* Co3 Mo2 Ru3 [P-6m2, hexagonal], neutral molybdenum monovacancy (V_Mo) (site 1 of 2), 24-atom cell: AM05 N(E) within ~0.4 eV of EF 1.262 states/eV per atom, spin polarization around the Fermi energy -5.64 %, cell spin magnetic moment 4.027 Bohr magnetons, maximum local spin moment 0.653 Bohr magnetons
* Ge3 Mg4 Sr1 [P4/mmm, tetragonal]: r2SCAN N(E) within ~0.4 eV of EF 0.137 states/eV per atom
* Cd1 Cs2 Hg1 Li2 Se4 [C222, orthorhombic]: PET-OMAD-S (machine-learned potential) volume per atom 27.4 Å³ per atom
* Rb1 Sc5 Se6 Te2 [Cm, monoclinic]: PBEsol electron effective mass 0.74 mₑ
* Cd2 Mg2 S3 Se1 [Cm, monoclinic], neutral magnesium interstitial (Mg_i), 32-atom cell: TPSSh (remark: doubtful) theoretical largest gap near EF 1.180 eV
* reidite (zirconium silicate) [I4_1/a, tetragonal], substitutional carbon on the oxygen site (C_O), 1 in 16: r2SCANh theoretical largest gap near EF 2.192 eV, theoretical E_LUMO − E_HOMO 2.192 eV, cell spin magnetic moment 2 Bohr magnetons, maximum local spin moment 0.953 Bohr magnetons [expt.: undoped ZrSiO4 (body-centred tetragonal, I41/amd): band gap = 6.5 eV (approximate)]
* La2 O5 Se2 Ta2 [I4/mmm, tetragonal], (101) facet, 12.0 Å film: r2SCAN N(E) within ~0.2 eV of EF 0.375 states/eV per atom
* B3 N1 Ti3 [Cmcm, orthorhombic], (001) facet, 6.0 Å film: HISS theoretical bandgap energy 0.00 eV
* A15-type V3Ge, substitutional rhenium on the vanadium site (Re_V), 1 in 24: r2SCAN-L N(E) within ~0.4 eV of EF 1.166 states/eV per atom
* Ge9 Sn5 [Imm2, orthorhombic], substitutional aluminum on the tin site (Al_Sn) (site 3 of 5), 1 in 10: PBEsol N(E) within ~0.4 eV of EF 0.158 states/eV per atom
* In2Al4N5As [P3m1], Zn substituting for In (site 1 of 2), 1 in 6: PBEsol substitutional energy -0.96 eV
* C4 Cr7 O4 V1 [Cm, monoclinic]: PBEsol+DMFT theoretical bandgap energy 0.00 eV